Computed values

HSE06+D3(BJ) predicts that TiMoS3Se (space group R3m, No. 160) has a calculated energy band gap of 0.00 eV.